crystal & case & theory & result \\
\hline
third transition state in the aqueous cleavage of the Si-O bond of Si(OH)2F-OSi(OH)3 (a cluster model of SiO2) by HF2⁻ with NH4⁺ & 3 further explicit waters, etchant at 1 mol/L, its parts already together, associative path; at this point: Si-O breaks & ωB97M-V/SMD//B3LYP-D4 & Si-O Wiberg bond order (bond to the leaving group) 0.20; q$_{IAO}$(central Si) 2.01 e; IAO atomic charge on the departing O atom -0.89 e \\
second intermediate in the aqueous cleavage of the Si-O bond of Si(OH)3-OSiH3 (a cluster model of SiO2) by water & 4 further explicit waters, in pure water, associative path; at this point: adduct & ωB97M-V/SMD//B3LYP-D4 & Si-O Wiberg bond order (bond to the leaving group) 0.32; q$_{IAO}$(central Si) 1.88 e; IAO atomic charge on the departing O atom -0.85 e \\
second intermediate along the pathway by which H$_{3}$PO$_{4}$ breaks the Si–O bond of Si(OH)$_{3}$-OSiH$_{3}$ (a cluster representing SiO$_{2}$) in water & 3 further explicit waters, etchant at 1 mol/L, associative path; at this point: adduct & ωB97M-V/SMD//B3LYP-D4 & Si-O Wiberg bond order (bond to the leaving group) 0.38; q$_{IAO}$(central Si) 1.88 e; IAO atomic charge on the departing O atom -0.84 e \\
second intermediate in the aqueous cleavage of the Si-O bond of Si(OH)F2-OSi(OH)3 (a cluster model of SiO2) by water (helped by H3PO4) & 3 further explicit waters, etchant at 1 mol/L, associative path; at this point: adduct & ωB97M-V/SMD//B3LYP-D4 & Si-O Wiberg bond order (bond to the leaving group) 0.66; q$_{IAO}$(central Si) 1.96 e; IAO atomic charge on the departing O atom -1.02 e \\
intermediate in the aqueous cleavage of the Si-O bond of Si(CH3)3-OSiH3 (a cluster model of a low-k organosilicate) by NH2OH (by its O) & 3 further explicit waters, etchant at 1 mol/L, associative path; at this point: adduct & ωB97M-V/SMD//B3LYP-D4 & Si-O Wiberg bond order (bond to the leaving group) 0.50; q$_{IAO}$(central Si) 1.50 e; IAO atomic charge on the departing O atom -1.00 e \\
second intermediate in the aqueous cleavage of the Si-O bond of SiF3-OAs(OH)2 (a cluster model of arsenic-doped oxide) by water (helped by H3PO4) & 3 further explicit waters, etchant at 1 mol/L, associative path; at this point: adduct & ωB97M-V/SMD//B3LYP-D4 & Si-O Wiberg bond order (bond to the leaving group) 0.68; q$_{IAO}$(central Si) 1.99 e; IAO atomic charge on the departing O atom -0.94 e \\
reaction intermediate for cleavage of the Si–O bond in Si(OSiH$_{3}$)(OH)$_{2}$-OSiH$_{3}$ (SiO$_{2}$ cluster model) by HCl in aqueous solution & 3 further explicit waters, etchant at 1 mol/L, its parts already together, associative path; at this point: adduct & ωB97M-V/SMD//B3LYP-D4 & Si-O Wiberg bond order (bond to the leaving group) 0.41; q$_{IAO}$(central Si) 1.77 e; IAO atomic charge on the departing O atom -0.86 e; Si-Cl WBO (newly formed bond) 0.58 \\
third transition state in the aqueous cleavage of the Si-O bond of Si(CH2SiH3)(OH)2-OSiH3 (a cluster model of a low-k film or a silane's monolayer) by HF with H3O⁺ & 3 further explicit waters, etchant at 1 mol/L, its parts already together, associative path; at this point: H transfer & ωB97M-V/SMD//B3LYP-D4 & Si-O Wiberg bond order (bond to the leaving group) 0.46; q$_{IAO}$(central Si) 1.84 e; IAO atomic charge on the departing O atom -0.94 e \\
aqueous Si–O cleavage intermediate of Si(OH)$_{3}$-OSiH$_{3}$ (cluster model for SiO$_{2}$) with NH$_{2}$O⁻ as the attacking species & 3 further explicit waters, etchant at 1 mol/L, associative path; at this point: adduct & ωB97M-V/SMD//B3LYP-D4 & Si-O Wiberg bond order (bond to the leaving group) 0.56; q$_{IAO}$(central Si) 1.85 e; IAO atomic charge on the departing O atom -1.04 e \\
the second transition state in the aqueous cleavage of the Si-O bond of Si(CH3)2(OH)-OH (a cluster model of a low-k organosilicate) by HF & 3 further explicit waters, etchant at 1 mol/L, associative path; at this point: Si-O breaks and 2 H transfers & ωB97M-V/SMD//B3LYP-D4 & Si-O Wiberg bond order (bond to the leaving group) 0.47; q$_{IAO}$(central Si) 1.71 e; IAO atomic charge on the departing O atom -0.87 e \\
the first transition state in the aqueous cleavage of the Si-O bond of Si(OSiH3)(OH)F-OSiH3 (a cluster model of SiO2) by water (helped by H3PO4) & 3 further explicit waters, etchant at 1 mol/L, associative path; at this point: Si-O forms & ωB97M-V/SMD//B3LYP-D4 & Si-O Wiberg bond order (bond to the leaving group) 0.69; q$_{IAO}$(central Si) 1.97 e; IAO atomic charge on the departing O atom -1.00 e; Si-O Wiberg bond order (forming bond) 0.19 \\
third transition state in the aqueous cleavage of the Si-O bond of Si(OSiH3)(OH)2-OSiH3 (a cluster model of SiO2) by HF with H3O⁺ & 3 further explicit waters, etchant at 1 mol/L, its parts already together, associative path; at this point: H transfer & ωB97M-V/SMD//B3LYP-D4 & Si-O Wiberg bond order (bond to the leaving group) 0.46; q$_{IAO}$(central Si) 1.92 e; IAO atomic charge on the departing O atom -0.93 e \\